crystal	symmetry	case	functional	result
MnNaSeS	Pmmn	-	r2SCAN	mean Mn spin magnetic moment including the spin polarization it induces 3.89 μ_B
Ba2BrCl3	P-4m2	-	r2SCAN+rVV10 shifted to the HSE06 gap	photon energy at which the direct absorption coefficient reaches 1 μm⁻¹ 6.65 eV; computed absorption threshold measured from the band-gap energy 0.26 eV; photon energy at which the direct absorption coefficient reaches 10 μm⁻¹ 7.08 eV; α at 589 nm (direct transitions only) 0.00 per μm; ideal solar conversion efficiency of a 0.5 micron thick PV cell without phonon-assisted absorption 0.0 %
MgBiNaBr₆	P3̄1c	-	r2SCAN+rVV10	electron band mass 1.10 m0
KAlO2	Pbca	-	r2SCAN	K 3p electron count per atom (filled states) 5.9; occupied K 3p band centre relative to the VBM -12.02 eV; Al 3p electron count per atom (filled states) 0.7; occupied Al 3p band centre relative to the VBM -2.65 eV; O 2p electron count per atom (filled states) 5.3; occupied O 2p band centre relative to the VBM -1.68 eV
digallium tetraiodide	C2/m	-	r2SCAN+rVV10	density-of-states mass of conduction electrons 0.62 m0; conduction-band effective DOS at 300 K 1.2e+19 per cm³; ΔE to next CB 1.25 eV; hole effective mass 0.96 m0; hole density-of-states effective mass 2.9 m0; N_V (300 K) 1.2e+20 per cm³
AlAg₆F₈	P3̄m1	-	r2SCAN	L* 30; a* (CIELAB colour) -5; b* -13; C*_ab 13
ScFeF₅	P2₁/c	-	r2SCAN+U shifted to the HSE06 gap	long-wavelength refractive index 1.49; ε_∞ 2.22; 589 nm refractive index 1.50; birefringence in the long-wavelength limit 0.025; birefringence Δn at 589 nm 0.027; Abbe number 59
La7Pt2Ag2	Imm2	-	r2SCAN	magnetic moment 0.00 μB/atom
IrRhLa₂P₂O₂	P4̄m2	Ir-193 Mossbauer data	r2SCAN	Ir isomer shift δ (vs. Ir metal) -0.25 mm/s
CsTeF5	Pnma	-	r2SCAN	average Cs Bader charge 0.95 e; average Te Bader charge 2.76 e; average F Bader charge -0.74 e
RhPdBaO₆	P312	-	r2SCAN	density-of-states mass of conduction electrons 11 m0; conduction-band effective DOS at 300 K 8.6e+20 per cm³; energy separation to the next conduction band of the same spin 0.32 eV; hole effective mass 1.9 m0; hole density-of-states effective mass 3.8 m0; N_V (300 K) 1.9e+20 per cm³
B2 YbZn	Pm-3m	-	r2SCAN	average Yb Bader charge 1.19 e; average Zn Bader charge -1.19 e